Calculations on the gallium-chlorine pair (Ga_Si–Cl_C) in 4H-SiC (4H polytype, charge -1, C1 but nearly Cs symmetry, atom: the defect's Cl, with 3 Si and 1 Ga as neighbours) with r2SCAN meta-GGA yield a largest eigenvalue of the on-site force-constant matrix (all other atoms held fixed) of 13.6 eV/Å², a self-force constant along the middle principal axis with the rest of the lattice frozen of 10.9 eV/Å² and an on-site force constant along the softest direction (all other atoms fixed) of 7.32 eV/Å². With r2SCAN meta-GGA, we obtain for the lithium-tin pair (Li_i–Sn_Ge) in diamond-cubic Ge (at the measured lattice, charge +1, C2v symmetry, atom: the defect's Li, with 9 Ge and 1 Sn as neighbours) a largest eigenvalue of the on-site force-constant matrix (all other atoms held fixed) of 3.32 eV/Å², a self-force constant along the middle principal axis with the rest of the lattice frozen of 3.17 eV/Å² and an on-site force constant along the softest direction (all other atoms fixed) of 2.92 eV/Å². Calculations on the silicon-nitrogen pair (Si_Hf–N_O) in ordered Hf0.5Zr0.5O2 in Pc, no. 7 (polar orthorhombic phase, Hf and Zr in alternate (001) planes, charge -1, at a 4-fold site of O, C1 symmetry, atom: the defect's Si, with 3 O, 1 N and 1 Zr as neighbours) with r2SCAN meta-GGA yield a largest eigenvalue of the on-site force-constant matrix (all other atoms held fixed) of 50.9 eV/Å², a self-force constant along the middle principal axis with the rest of the lattice frozen of 41.1 eV/Å² and an on-site force constant along the softest direction (all other atoms fixed) of 23.9 eV/Å². With r2SCAN meta-GGA, we obtain for the hydrogen-beryllium pair (H_i–Be_B) in h-BN in P63/mmc, no. 194 (at the measured lattice, charge 0, Cs symmetry, atom: the defect's H, with 1 N as neighbours) a largest eigenvalue of the on-site force-constant matrix (all other atoms held fixed) of 37.9 eV/Å², a self-force constant along the middle principal axis with the rest of the lattice frozen of 4.27 eV/Å², an on-site force constant along the softest direction (all other atoms fixed) of 2.75 eV/Å² and a H − D isotopic difference in harmonic zero-point vibrational energy (ZPVE) of 90 meV. Calculations on silicon on the lanthanum site (Si_La) in A-La2O3 (charge +1, nearly C3v symmetry, atom: the defect's Si, with 4 O as neighbours) with r2SCAN meta-GGA yield a largest eigenvalue of the on-site force-constant matrix (all other atoms held fixed) of 43.2 eV/Å², a self-force constant along the middle principal axis with the rest of the lattice frozen of 42.7 eV/Å² and an on-site force constant along the softest direction (all other atoms fixed) of 33.9 eV/Å². With r2SCAN meta-GGA, we obtain for B on Ga's site next to Zn on Ga's site in zinc-blende GaAs in F-43m (charge -1, Cs symmetry, atom: the defect's B, with 4 As as neighbours) a largest eigenvalue of the on-site force-constant matrix (all other atoms held fixed) of 9.92 eV/Å², a self-force constant along the middle principal axis with the rest of the lattice frozen of 8.97 eV/Å² and an on-site force constant along the softest direction (all other atoms fixed) of 8.68 eV/Å². With r2SCAN meta-GGA, we obtain for lithium on the zirconium site (Li_Zr) in monoclinic ZrO2 (charge -1, C1 symmetry, atom: the defect's Li, with 5 O as neighbours) a largest eigenvalue of the on-site force-constant matrix (all other atoms held fixed) of 4.19 eV/Å², a self-force constant along the middle principal axis with the rest of the lattice frozen of 2.66 eV/Å² and an on-site force constant along the softest direction (all other atoms fixed) of 1.56 eV/Å². Calculations on the oxygen-magnesium pair (O_P–Mg_Ga) in 3C-GaP (charge -1, Cs symmetry, atom: the defect's Mg, with 1 O and 3 P as neighbours) with r2SCAN meta-GGA yield a largest eigenvalue of the on-site force-constant matrix (all other atoms held fixed) of 10.2 eV/Å², a self-force constant along the middle principal axis with the rest of the lattice frozen of 6.22 eV/Å² and an on-site force constant along the softest direction (all other atoms fixed) of 5.38 eV/Å².